## a-InGaZnO4 (cooling rate 270 K/ps), O atom (bonded to 2 In, 1 Ga and 1 Zn; 3.55 Å from the defect) at interstitial H (charge +1; as a hydroxyl; nearest metals Zn at 2.5 Å, Zn at 2.5 Å, In at 2.7 Å, Ga at 3.0 Å and Ga at 3.0 Å)
r²SCAN results
remark: such values missed their lab check; a learned potential made the glass
C_Q(¹⁷O): 5.56 MHz
quadrupole asymmetry parameter η: 0.54

## reaction Ru(C6H6)(chd)(g) + 1/2 O2(g) → Ru(s) + 2 C6H6(g) + H2O(g), chd: 1,3-cyclohexadiene
optB88-vdW//rev-vdW-DF2 results
remark: this method missed its lab check, putting depositions too far uphill
reaction energy without zero-point or thermal corrections: -3.56 eV
ΔG_rxn (200 °C, each gas at 1 bar): -4.65 eV
ΔG_rxn (300 °C, each gas at 1 bar): -4.87 eV
ΔG_rxn (400 °C, each gas at 1 bar): -5.09 eV

## hydroxylated (101) face of α-cristobalite SiO2 with 4.9 OH nm⁻² present as single silanols, band of the torsion of OH bonded to Hf (one mode per cell) at the reacting site before the step Hf-O-H* + ZrCl4 → Hf-O-ZrCl3* + HCl (earlier: HfCl4 binds at O-H and loses Cl as HCl, then H2O replaces the grafted group's Cl with OH, releasing HCl (three times)), cell area 1.6 nm²
rev-vdW-DF2 results
remark: not checked against measurements; less sure, as it couples to atoms that were held
IIR per cell (E ⊥ surface): 17 km/mol

## a-HfO2 with a surface OH coverage of 6.7 per nm², reaction O-H* + Hf(MeCp)2Me(OMe) → O-Hf(MeCp)2(OMe)* + CH4 (Hf(MeCp)2Me(OMe) = methoxo(methyl)bis(methylcyclopentadienyl)hafnium) at a full inhibitor layer of aniline (bound by aniline + OH* → C6H6N* + H2O; 4.2 per nm²), less one molecule per cell,, 1.19 nm² supercell
ωB97M-V//r2SCAN+rVV10 results
remark: not checked against measurements; a surface atom is drawn up, over an unknown barrier; one patch of a glass that a learned potential made
reaction energy to the adsorbed products, relative to the separated reactants: -0.75 eV
reaction energy from the separated reactants to the separated products: -0.66 eV